According to r2SCAN, the Hf3In/Al2O3 interface (remark: a learned potential made the glass) has an electrode work function (WF) after interface cleavage of 3.62 eV and a work of separation with slabs frozen at the interface geometry of 2.37 J/m2.
According to r2SCAN, the Be3Pt/HfO2 interface (remark: a learned potential made the glass) has an electrode work function (WF) after interface cleavage of 4.07 eV and a work of separation with slabs frozen at the interface geometry of 3.35 J/m2.
According to r2SCAN, the Ta3Ni/ZrO2 interface (remark: a learned potential made the glass) has an electrode work function (WF) after interface cleavage of 4.07 eV and a work of separation with slabs frozen at the interface geometry of 3.69 J/m2.
At the r2SCAN level, the Ni3Al/Al2O3 interface (remark: a learned potential made the glass) shows an electrode work function (WF) after interface cleavage of 4.38 eV and a work of separation with slabs frozen at the interface geometry of 1.53 J/m2.
According to r2SCAN, the Mg3Sn/HfO2 interface (remark: a learned potential made the glass) has an electrode work function (WF) after interface cleavage of 3.50 eV.
At the r2SCAN level, the AuIr/Al2O3 interface (remark: a learned potential made the glass) shows an electrode work function (WF) after interface cleavage of 4.98 eV and a work of separation with slabs frozen at the interface geometry of 0.699 J/m2.
According to r2SCAN, TiSi3 on amorphous HfO2 (remark: a learned potential made the glass) has an electrode work function (WF) after interface cleavage of 4.32 eV and a work of separation with slabs frozen at the interface geometry of 1.82 J/m2.
According to r2SCAN, the Bi3Ir/HfSiO4 interface (remark: a learned potential made the glass) has an electrode work function (WF) after interface cleavage of 3.96 eV and a work of separation with slabs frozen at the interface geometry of 0.129 J/m2.
At the r2SCAN level, the CoSb/HfO2 interface (remark: a learned potential made the glass) shows an electrode work function (WF) after interface cleavage of 4.49 eV and a work of separation with slabs frozen at the interface geometry of 0.178 J/m2.
At the r2SCAN level, the IrTa/ZrO2 interface (remark: a learned potential made the glass) shows an electrode work function (WF) after interface cleavage of 4.23 eV and a work of separation with slabs frozen at the interface geometry of 3.56 J/m2.
At the r2SCAN level, Ti3Tc on amorphous ZrO2 (remark: a learned potential made the glass) shows an electrode work function (WF) after interface cleavage of 3.64 eV and a work of separation with slabs frozen at the interface geometry of 4.21 J/m2.
According to r2SCAN, the Mo3La/ZrO2 interface (remark: a learned potential made the glass) has an electrode work function (WF) after interface cleavage of 2.79 eV and a work of separation with slabs frozen at the interface geometry of 2.91 J/m2.